crystal & functional & remark & result \\
\hline
BaO(100) covered by SrO(100), fit 2 & r²SCAN+rVV10 with HSE06 band edges & - & valence band lineup (SrO measured from BaO) -0.929 eV; conduction band lineup (SrO measured from BaO) 0.619 eV \\
BeTe(100) covered by LiCl(100) & r²SCAN+rVV10 with HSE06 band edges & - & valence band lineup (LiCl measured from BeTe) -4.44 eV; conduction band lineup (LiCl measured from BeTe) 1.07 eV \\
InP(100) covered by RbMnF$_3$(100) & r²SCAN+rVV10 with HSE06 band edges & - & valence band lineup (RbMnF$_3$ measured from InP) -0.849 eV; conduction band lineup (RbMnF$_3$ measured from InP) 3.25 eV \\
Te(10-10) covered by TiO$_2$(100) (P4$_2$/mnm) & r²SCAN+rVV10 with HSE06 band edges & - & valence band lineup (TiO$_2$ measured from Te) -3.04 eV; conduction band lineup (TiO$_2$ measured from Te) -0.0747 eV \\
ZnP$_2$(001) covered by cubic ZnS(110) & r²SCAN+rVV10 with HSE06 band edges & - & valence band lineup (ZnS measured from ZnP$_2$) -0.964 eV; conduction band lineup (ZnS measured from ZnP$_2$) 0.315 eV \\
P63mc ZnO(10-10) on Pnma NdBO3(101) & r²SCAN+rVV10 with HSE06 band edges & 4f levels left out & valence band lineup (ZnO measured from NdBO$_3$) 0.390 eV; conduction band lineup (ZnO measured from NdBO$_3$) -3.51 eV \\
LaTaO$_4$(100) covered by KTaO$_3$(110) & r²SCAN+rVV10 with HSE06 band edges & - & valence band lineup (KTaO$_3$ measured from LaTaO$_4$) -0.939 eV; conduction band lineup (KTaO$_3$ measured from LaTaO$_4$) -2.51 eV \\
P3221 SiO2(10-10) on Pmc21 AlGaN2(100) [wurtzite (11-20)] & r²SCAN+rVV10 with HSE06 band edges & - & valence band lineup (SiO$_2$ measured from AlGaN$_2$) -2.66 eV; conduction band lineup (SiO$_2$ measured from AlGaN$_2$) 0.818 eV \\
P-421m BaS3(001) on P21 HfZrO4(001) [ferroelectric hafnia (100)] & r²SCAN+rVV10 with HSE06 band edges & - & valence band lineup (BaS$_3$ measured from HfZrO$_4$) 1.85 eV; conduction band lineup (BaS$_3$ measured from HfZrO$_4$) -1.42 eV \\
Bi$_2$OS$_2$(001) covered by CaZrO$_3$(010) & r²SCAN+rVV10 with HSE06 band edges & - & valence band lineup (CaZrO$_3$ measured from Bi$_2$OS$_2$) -1.93 eV; conduction band lineup (CaZrO$_3$ measured from Bi$_2$OS$_2$) 2.76 eV \\
TmOI(001) covered by cubic ZnS(100) & r²SCAN+rVV10 with HSE06 band edges & 4f levels left out & valence band lineup (ZnS measured from TmOI) 0.842 eV; conduction band lineup (ZnS measured from TmOI) 0.233 eV \\
TeO$_3$(0001) covered by MgCl$_2$(0001) & r²SCAN+rVV10 with HSE06 band edges & - & valence band lineup (MgCl$_2$ measured from TeO$_3$) 2.00 eV; conduction band lineup (MgCl$_2$ measured from TeO$_3$) 5.86 eV \\
SiSe$_2$(010) covered by Li$_2$Se(110) & r²SCAN+rVV10 with HSE06 band edges & - & valence band lineup (Li$_2$Se measured from SiSe$_2$) 0.857 eV; conduction band lineup (Li$_2$Se measured from SiSe$_2$) 1.88 eV \\
SrTiO$_3$(100) covered by BaZrO$_3$(100) & r²SCAN+rVV10 with HSE06 band edges & - & valence band lineup (BaZrO$_3$ measured from SrTiO$_3$) -0.401 eV; conduction band lineup (BaZrO$_3$ measured from SrTiO$_3$) 0.943 eV \\
hexagonal BN(0001) covered by tetragonal HfO$_2$(001) & r²SCAN+rVV10 with HSE06 band edges & - & valence band lineup (HfO$_2$ measured from BN) -2.25 eV; conduction band lineup (HfO$_2$ measured from BN) -1.47 eV \\
F-43m ZnSe(110) on Pm-3m BaSnO3(100), fit 3 & r²SCAN+rVV10 with HSE06 band edges & - & valence band lineup (ZnSe measured from BaSnO$_3$) 1.58 eV; conduction band lineup (ZnSe measured from BaSnO$_3$) 1.33 eV \\
I-4 ZnGa2S4(100) on P63mc CdSe(11-20) & r²SCAN+rVV10 with HSE06 band edges & - & valence band lineup (ZnGa$_2$S$_4$ measured from CdSe) -1.88 eV; conduction band lineup (ZnGa$_2$S$_4$ measured from CdSe) 0.232 eV \\
As$_2$Te$_3$(100) covered by CaS(100) & r²SCAN+rVV10 with HSE06 band edges & - & valence band lineup (CaS measured from As$_2$Te$_3$) -0.675 eV; conduction band lineup (CaS measured from As$_2$Te$_3$) 2.06 eV \\
Zn$_2$SnO$_4$(010) [spinel (110)] covered by BaZrO$_3$(110) & r²SCAN+rVV10 with HSE06 band edges & - & valence band lineup (BaZrO$_3$ measured from Zn$_2$SnO$_4$) -0.194 eV; conduction band lineup (BaZrO$_3$ measured from Zn$_2$SnO$_4$) 1.67 eV \\
TlInS$_2$(0001) covered by CdBr$_2$(0001) [4H polytype] & r²SCAN+rVV10 with HSE06 band edges & - & valence band lineup (CdBr$_2$ measured from TlInS$_2$) -3.64 eV; conduction band lineup (CdBr$_2$ measured from TlInS$_2$) -0.540 eV \\
hexagonal BN(0001) covered by ScVO$_4$(101) & r²SCAN+rVV10 with HSE06 band edges & - & valence band lineup (ScVO$_4$ measured from BN) -0.559 eV; conduction band lineup (ScVO$_4$ measured from BN) -1.94 eV \\
tetragonal Ca₄Bi₂O(001)/cubic K₂PtCl₆(100) & r²SCAN+rVV10 with HSE06 band edges & - & valence band lineup (Ca$_4$Bi$_2$O measured from K$_2$PtCl$_6$) 2.97 eV; conduction band lineup (Ca$_4$Bi$_2$O measured from K$_2$PtCl$_6$) 0.965 eV \\
tetragonal ZrO$_2$(001) covered by MgO(100) & r²SCAN+rVV10 with HSE06 band edges & - & valence band lineup (MgO measured from ZrO$_2$) 2.06 eV; conduction band lineup (MgO measured from ZrO$_2$) 3.06 eV \\
La$_2$SiO$_5$(100) covered by trigonal SiO$_2$(01-11), fit 3 & r²SCAN+rVV10 with HSE06 band edges & - & valence band lineup (SiO$_2$ measured from La$_2$SiO$_5$) -2.06 eV; conduction band lineup (SiO$_2$ measured from La$_2$SiO$_5$) -0.439 eV \\